Calculated properties

Compound & System & Theory & Remark & d(Hf–O) of the new bond in the product [angstrom] \\
\hline
hydroxylated HfO$_{2}$(-111) of the monoclinic phase, with 2.3 terminal and 2.3 bridging OH groups per nm² & reaction OH* + H2O2 → OOH* + H2O (surface group's replacement), simulation box cross-sectional area: 1.31 nm2 & r2SCAN+rVV10 & the reference surface relaxed to a lower form; the surface rearranged as it relaxed & 2.20 \\